DFT results

PBE0-D3(BJ)//ωB97X-D3(BJ) gives the gas-phase dissociation TeCl(OSiMe3) → TeCl + OSiMe3 (remark: not checked against measurements) a BDE(0 K) of 2.74 eV.

r2SCAN+rVV10 predicts that the etch step (*O)3Si(OH) + HF(g) + HF(g) → (*O)3SiF + HF(g) + H2O(g) (HF replacing OH, with a second HF as the proton's relay) on amorphous SiO2 surface with 4.1 OH nm⁻² (at a site where one Si atom starts bonded to O at 1.59, O at 1.61, O at 1.64, O at 1.65 Å, 1.45 nm² cell) (remark: not checked against measurements; one patch of a glass that a learned potential made; one site of one small amorphous model; the surface is metastable, as it has a lower form) has a combined adsorption energy of the two reactant molecules before reaction (negative = exothermic) of -1.47 eV, a ΔE (separated reactants → separated products) of -0.16 eV, a ΔE (separated reactants → separated products, best site) of -0.30 eV, an energy of the adsorbed product state with respect to the separated reactants of -0.99 eV and an energy required to desorb both product molecules into the gas phase of 0.83 eV.

LAK on r2SCAN geometries gives AlP (F-43m) with Te on 3.12% of the P sites (7.6×10²⁰ cm⁻³) (periodic array of neutral dopants, at the undoped r2SCAN lattice, no spin-orbit coupling) (remark: not checked against measurements) a number of free electrons per dopant atom of 1.

HSE06 ΔSCF on r2SCAN+rVV10 geometries predicts that an F atom (bonded to C; F-C 1.31 Å) of intact adsorbed octafluorocyclobutane on bare β-Si3N4 (0001) surface (coverage 0.67 per nm²) (remark: its lab check passed, but had no case like this; the surface is metastable, as it has a lower form; at best metastable, as a reacted form is lower) has a F 1s core ionization energy (relative to the vacuum level of the surface with no adsorbate, calibrated using one experimental peak) of 694.77 eV.

r2SCAN+rVV10//rev-vdW-DF2 predicts that the reaction H2* → 2 H* on Si-terminated PtSi(011) (axes b < a < c) precovered with 15.8 Si per nm² (1.58 nm² cell) (remark: the same calculation in rev-vdW-DF2 missed its lab check on clean surfaces' barriers; the search may have missed a lower arrangement of the layer; the clean surface was searched harder than the layer) has a transition-state destabilization relative to the clean surface, both energies referenced to the gas (positive = less stable) of 0.30 eV.

r2SCAN+rVV10 on rev-vdW-DF2 geometries gives an ordered monolayer of the amine C8H19N (R-NH2 → RNH2*, R = octyl) on (110) face of bare copper (5.58 molecules per nm², 1 per cell) (remark: this kind of calculation missed its lab check; such changes were mostly too negative; a thicker slab binds a little more weakly) a coating-induced work function change of -2.74 eV.

PBEsol on HSE06 geometries gives a C_{O}-Ti_{Zr} pair in monoclinic zirconium(IV) oxide (charge +1, spin 1/2, on the O site with 3 Zr at a mean 2.09 Å, about C1 symmetry, nucleus: O with 1 C at 1.37 Å, 1 Ti at 2.06 Å and 2 Zr at 2.38 to 2.61 Å, 1.37 Å from the atom with the most spin) (remark: this charge is never the stable one) a ¹⁷O Fermi contact term of -7.03 MHz, an anisotropic part b of the ¹⁷O hyperfine interaction (A∥ = a_iso + 2b) of -19.0 MHz, an electric quadrupole interaction constant eQV_zz/h of O-17 of -6.07 MHz and an integrated spin magnetization in the atom's Voronoi volume of 0.120 electrons.

r²SCAN gives an O atom (bonded to 3 In and 1 Ga; 2.78 Å from the defect) at an O vacancy (charge 0; the missing O was bonded to 2 In, 1 Ga and 1 Zn; nearest metals In at 2.3 Å, In at 2.4 Å, Zn at 2.5 Å, Ga at 3.0 Å and Zn at 3.2 Å) in amorphous In-Ga-Zn-O (In:Ga:Zn = 2:1:3) (remark: not checked against measurements; a learned potential made the glass; with the core hole its sign may differ) an O 1s BE shift (initial state only) vs. mean O BE of the defect-free film of 0.01 eV and an initial-state O 1s core-level binding energy shift relative to the same atom in the defect-free structure of 0.07 eV.